Calculated properties

PBEsol ΔSCF on r2SCAN+rVV10 geometries gives a Ga atom (in CH3Ga; bonded to C, and to 3 Ta of the surface) of reacted GaMe3 (split into CH3Ga (on Ta) and 2 × CH3 (on Ta)) on bare Ta(110) (coverage 0.81 per nm²) (remark: not checked against measurements; other products may be lower) a work-function-corrected Ga 2p3/2 core-level shift relative to Ga bonded to 3 C in gaseous GaMe3 (adsorbate-free surface Φ added) of -2.17 eV.

r2SCAN ΔSCF on r2SCAN+rVV10 geometries gives a surface Ga atom (bonded to 3 N, and to Pt of the adsorbate; level with the adsorbate-free surface's top heavy atom) beside reacted Pt(MeCp)Me3 (split into C8H13Pt (on Ga and N) and CH3 (on Ga)) on clean (101̄0) surface of GaN (areal coverage of 1.01 per square nanometer) (remark: its lab check passed, but had no case like this; other products may be lower) a Ga 2p3/2 binding energy shift relative to the substrate peak of -0.03 eV, an initial-state part of BE(Ga 2p3/2) − BE(substrate Ga 2p3/2) of 0.07 eV and a core-hole screening contribution to the Ga 2p3/2 BE shift relative to the substrate signal of -0.10 eV.

r2SCAN+rVV10 gives a single quintuple layer of Al₂SSe₂ in the α-In₂Se₃ type with S-Al-Se-Al-Se atomic sheets from the bottom (uniform switching at fixed lattice from fourfold-below, sixfold-above, s = path length summed over all atoms, polar form having its fourfold metal below) (remark: not checked against measurements) a Δz of the middle anion above the metals' average at s = 4.66 Å of -0.34 Å.

transition-state theory on PBEsol predicts that a single Ge adatom on Rh(111) (remark: the same calculation in r2SCAN+rVV10 missed its lab check on barriers) has a surface-diffusion hop rate per path, lowest-barrier direction, 25 °C of 6.8e+08 s⁻¹, a surface-diffusion hop rate per path, lowest-barrier direction, 100 °C of 3.6e+09 s⁻¹, a surface-diffusion hop rate per path, lowest-barrier direction, 250 °C of 2.4e+10 s⁻¹ and a surface-diffusion hop rate per path, lowest-barrier direction, 400 °C of 6.7e+10 s⁻¹.

HISS gives a near-interface V_O–S defect in the o-Hf₀.₅Zr₀.₅O₂(100)/a-SiO₂ stack (within orthorhombic-phase Hf₀.₅Zr₀.₅O₂ at a distance of 0.3 Å from interface 1) (remark: one site in one model; not checked against measurements) a passivation reaction energy (negative if exothermic) exchanging atoms with orthorhombic S8 (Fermi level at mid-gap of orthorhombic Hf0.5Zr0.5O2) of 1.42 eV and a passivation reaction energy (negative if exothermic) from H2S, releasing H2 (Fermi level at mid-gap of orthorhombic Hf0.5Zr0.5O2) of 1.92 eV.

harmonic transition-state theory on rev-vdW-DF2 predicts that Al(CH₃)₂Cl* + RuF₅* → Al(CH₃)₂ClF* + RuF₄* on RuAl(110) (Al/Ru termination) (remark: this method missed its lab check on barriers; the path may rise further; only an estimate, as no saddle converged; further bonds break past the saddle) has a log10 of the forward rate constant in s⁻¹ at 200 °C, per site at unit coverages of 9.1, a log10 of the forward rate constant in s⁻¹ at 300 °C, per site at unit coverages of 9.6 and a log10 of the forward rate constant in s⁻¹ at 400 °C, per site at unit coverages of 9.9.

r2SCAN+rVV10//rev-vdW-DF2 gives the reaction CH3CCH3* → CH3CCH2* + H* on Al/Cu-terminated θ-CuAl2(101) (remark: the same calculation in rev-vdW-DF2 missed its lab check) an activation energy from the adsorbed reactant of 0.93 eV.

binary-encounter-Bethe (BEB) theory on Hartree-Fock orbitals with an ωB97M-V threshold predicts that gaseous Mg(OAc)2 (name: bis(acetato)magnesium) (remark: this method missed its lab check) has a total electron-impact ionization cross section at the peak of 15.4 Å².